DFT results

[r2SCAN+D3(BJ)-ATM] CsScBiH in No. 156 (remark: doubtful): electron band mass = 2.05 m₀
[AK13] CsCaIrH₆ in No. 216: electron band mass = 1.98 m₀
[LDA] ordered Ga₀.₈₇₅Al₀.₁₂₅S in No. 156: electron band mass = 0.60 m₀
[r2SCAN] ordered AlAs₀.₇₅Sb₀.₂₅ in No. 156: electron band mass = 0.17 m₀
[r2SCAN] Ag₂GaBTe₄ in No. 82: electron band mass = 0.10 m₀
[SCAN] KGaTe₂ in No. 140: electron band mass = 0.30 m₀
[PBEsol] AgAuSrSnCl₆ in No. 146: electron band mass = 0.72 m₀
[PBEsol] ZnIn₃AsTe₄ in No. 1: electron band mass = 0.06 m₀